(0001) face of 4H-SiC fully covered with OH, one on each surface Si atom, ordered monolayer of the silanetriol C11H26O3Si (O-H* + R-Si(OH)3 → O-Si(OH)2R* + H2O, R = undecyl), 3.49 molecules/nm², 2 per cell
functional: optB88-vdW on rev-vdW-DF2 geometries
remark: this kind of calculation missed its lab check; on the hexagonally stacked one of this polytype's two terraces; such changes were mostly too negative; the silanes aren't cross-linked; the uncoated slab has two close forms, which differ in work function
change in work function on coating (the step in the vacuum level, with no band bending): 0.52 eV

rock salt MgO, defect pair of a titanium substitutional on magnesium and a nitrogen substitutional on oxygen, charge state +1
functional: r2SCAN meta-GGA
Bader charge of O (mean over 4 atoms 2.3 Å from the defect's centre): -1.56 e
Bader charge of Mg (mean over 4 atoms 2.4 Å from the defect's centre): 1.66 e
Bader charge of Mg (one atom 3.1 Å from the defect's centre): 1.67 e
Bader charge of O (mean over 5 atoms 3.2 Å from the defect's centre): -1.66 e
Bader charge of Mg (mean over 3 atoms 3.2 Å from the defect's centre): 1.67 e

short-circuited Ag(111)/wurtzite Ga₀.₆₇Sc₀.₃₃N(0001)/Ag(111) capacitor, 8 cation monolayers, chemically ordered with zigzag rows of the minor cation, single-domain state, abrupt contacts to fcc Ag strained onto the film
functional: PBEsol on r2SCAN+rVV10 geometries
remark: the same calculation in r2SCAN+rVV10 missed its lab check; includes any change in the interface's bonding
change in the electron barrier on polarization switching (pointing away from the electrode minus toward it): 0.71 eV

amorphous Ga-Zn-O with Ga:Zn = 1:1, Zn atom (bonded to 5 O at 1.95 to 2.22 Å), sample 3, generated by quenching, no defect introduced
functional: HSE06 on r2SCAN geometries
remark: such values missed their lab check; a learned potential made the glass
quadrupole coupling C_Q of ⁶⁷Zn: -15.0 MHz

a-SiO₂ surface at a coverage of 4.1 OH/nm², those unreacted O-H bonds that were held in place (2 per cell) around the step O-H* + O-HfI3* → (O)2HfI2* + HI (earlier: HfI4 binds at O-H and loses I as HI), cell area 1.5 nm²
functional: finite-field PBEsol
remark: not checked against measurements; one small patch, and a learned potential made the glass; the product may have lower forms; each bond is taken as a local mode
summed infrared intensity of their stretches (after the step, field normal to the surface): 16 km/mol

gas-phase dissociative ionization e⁻ + PdH(hfac) → Pd(hfac) + H⁺ + 2 e⁻, hfac: hexafluoroacetylacetonato
functional: ωB97M-V//ωB97X-D3(BJ)
remark: not checked against measurements
thermochemical threshold energy at 0 K: 15.52 eV

α-In₂Se₃-type Al₂SSe₂ monolayer ordered S-Al-Se-Al-Se upward, relaxed from polar initial positions, fourfold metal on the lower side, sixfold on the upper
functional: HSE06 on r2SCAN+rVV10 geometries
remark: not checked against measurements; another form is lower than the polar one
theoretical band gap: 2.0 eV

amorphous InGaZnO_x (In/Ga/Zn molar ratio 2/3/1), O atom (bonded to 2 In and 2 Ga; to 1 In and 2 Ga without the defect; 3.02 Å from the defect) at an O vacancy (charge +2; the missing O was bonded to 1 In and 2 Ga; nearest metals Ga at 1.9 Å, Ga at 2.3 Å, In at 2.5 Å, In at 3.0 Å and Ga at 3.2 Å)
functional: HSE06 on r2SCAN geometries
remark: such values missed their lab check; a learned potential made the glass
quadrupole coupling C_Q of ¹⁷O: -2.63 MHz

amorphous In-Ga-Zn oxide (In:Ga:Zn = 4:1:1), O atom (bonded to 4 In; 3.88 Å from the defect) at an O vacancy with one H 2.6 Å away (charge -1; as H on metal; the missing O was bonded to 3 In and 1 Zn; the metals nearest to the vacant site are Ga at 1.7 Å, In at 1.7 Å, In at 2.5 Å, In at 2.9 Å and Zn at 3.2 Å)
functional: r2SCAN meta-GGA
remark: not checked against measurements; a learned potential made the glass; metals trap two of the electrons, and in HSE06 such forms are almost never as stable as charge +1; without the cell's charged background, about 0.2 eV higher per unit of positive charge; with the core hole its sign may differ
initial-state O 1s binding-energy shift (relative to its element's mean in the defect-free film): -0.15 eV
initial-state O 1s binding-energy shift (relative to the same atom without the defect): -0.18 eV

wurtzite AlN with Be on 8.33% of the cation sites and Sn on 8.33% of the cation sites, stress-free, one quasi-random Al40Be4Sn4N48 cell, uniform polarization reversal through the layered hexagonal structure
functional: r2SCAN+rVV10
mean travel of the anions relative to the cations: 1.179 Å
effective charge of an anion over its travel: -2.97 e

the reaction N2O* → NO* + N* on Mo(110) precovered with 10.7 CO per nm², 1.12 nm² cell
functional: RPBE//rev-vdW-DF2
remark: the barrier may be too high, as the path starts above the reactants' lowest state
reverse activation barrier from the separately adsorbed products: 1.49 eV

Y(OH)₂(H₂O)–OY(OH)₂(H₂O) molecule in water, prior to attack on the bond marked by the dash
functional: B3LYP-D4/C-PCM
Y-O distance (bond to the leaving group): 2.226 Å